DFT results

HSE06 gives interstitial C in cubic Sc2O3 in Ia-3 (remark: a further charge may be stable; a lower state may be missing; this method missed its lab check) a most positive stable charge of 4 e and a lowest stable charge state q of 0.00 e.

PBEsol gives GaN (wurtzite), Gd content 25% of cation sites (zero external stress, random alloy modelled by one Ga36Gd12N48 SQS, no domain walls) (remark: not checked against measurements) a piezoelectric stress coefficient e33 of 1.45 C m⁻², a piezoelectric stress coefficient e31 of -0.60 C m⁻², a piezoelectric stress coefficient e15 of -0.33 C m⁻² and an effective e31 of a clamped film of -1.27 C m⁻².

rev-vdW-DF2 gives the surface reaction SiCl3CH3* → CH3* + SiCl3* on the Si termination of TiSi(210) indexed with b < c < a (remark: a lower path, on which other bonds change too, may exist) a d_TS(C-Si), breaking bond of 2.42 Å, a magnitude of the imaginary vibrational wavenumber at the saddle point, slab kept rigid of 501 cm-1, a total net Bader charge of the adsorbed species in the TS geometry of -0.64 e and a change in forward activation energy on including zero-point energy of -0.09 eV.

LAK on r²SCAN geometries predicts that a Zn atom (bonded to 4 O; to 5 O without the defect; 2.11 Å from the defect) at an O vacancy (charge 0; the missing O was bonded to 1 Ga and 3 Zn; nearest metals Zn at 2.1 Å, Zn at 2.1 Å, Zn at 2.5 Å, Ga at 2.6 Å and Ga at 3.1 Å) in amorphous mixed oxide of indium, gallium and zinc in the atomic proportions 1:3:6 (remark: such values missed their lab check; a learned potential made the glass) has a C_Q(⁶⁷Zn) of 23.0 MHz.

rev-vdW-DF2//r²SCAN+rVV10 gives hexafluorobutadiene adsorbed on a free monolayer of MoS2 (associative (non-dissociative) adsorption at 0.72 nm⁻²) (remark: not checked against measurements) an adsorption energy E_ads (negative = exothermic) of -0.37 eV.

HSE06 on r²SCAN+rVV10 geometries predicts that layered hexagonal phase of GaN with a lanthanum cation fraction of 4.17%, constrained to stay flat (unstressed, disorder represented by a single Ga46La2N48 quasirandom cell) (remark: this method missed its lab check) has a calculated E_g (counting any defect levels) of 2.5 eV.

ωB97M-V without VV10//ωB97X-D3(BJ) predicts that gaseous SiHF2 (name: difluorosilyl radical) (remark: not checked against measurements) has a mean static electronic polarisability of 4.31 Å3.

rev-vdW-DF2 gives the reaction TaF2* + H* → TaF* + HF* on Si-terminated TaSi2(10-12) (remark: this method missed its lab check; the saddle is only one stage's, and another may be higher; DFT didn't follow the whole path) an activation barrier from reactants adsorbed at infinite separation of 1.51 eV.

binary-encounter-Bethe (BEB) theory on Hartree-Fock orbitals with an ωB97M-V threshold predicts that gaseous Ni(O2CH)2 (name: bis(formato)nickel) (remark: not checked against measurements; Hartree-Fock's electronic state may differ from DFT's; a ground state's spin is unsure) has a total electron impact ionisation cross-section at 12 eV of 0.115 Å², a total electron impact ionisation cross-section at 15 eV of 0.701 Å², a total electron impact ionisation cross-section at 20 eV of 2.31 Å², a total electron impact ionisation cross-section at 30 eV of 5.57 Å², a total electron impact ionisation cross-section at 50 eV of 9.07 Å² and a total electron impact ionisation cross-section at 70 eV of 10.5 Å².

transition-state theory on rev-vdW-DF2//r²SCAN+rVV10 gives the reaction O-[C3H9Si]* + Hf(OtBu)4 → O-Hf(OtBu)3* + [C3H9Si]OtBu (Hf(OtBu)4 = tetrakis(tert-butoxo)hafnium) at a full inhibitor layer of (dimethylamino)trimethylsilane (bound by SiMe3(NMe2) + H* → SiC3H9* + C2H7N; 2.8 per nm²) on amorphous SiO2 surface with an OH density of 4.1 nm⁻² (1.45 nm² periodic slab, gas held at 10 Pa) (remark: not checked against measurements; one patch of a glass that a learned potential made; the slab has a lower form; with estimated vibrations) a log10(k/s⁻¹) from the adsorbed state at 250 °C of -20.5.

LAK on r²SCAN geometries gives an In atom (bonded to 5 O at 2.02 to 2.23 Å) in amorphous mixed oxide of indium, gallium and zinc in the atomic proportions 10:1:1 (defect-free, melt-quenched sample 1) (remark: such values missed their lab check, which had only other elements; a learned potential made the glass) a QCC C_Q for In-115 of 187 MHz.

r2SCAN gives an interstitial H2O (molecular or as 2 OH) in low-density amorphous InGaZnO4 (ρ = 5.24 g/cm³) (at a site beside a void where it rests at charge 0 as two hydroxyls, with O bonded to Ga at 1.89 Å, In at 2.20 Å, and O bonded to Zn at 2.11 Å, Zn at 2.12 Å, In at 2.28 Å, Fermi level at the conduction band minimum, against water vapour) (remark: a learned potential made the glass; not checked against measurements, and a related check on crystals missed; without dispersion; one site in one model; includes a lasting rearrangement of the glass) a defect formation energy, q = 0 of -1.53 eV.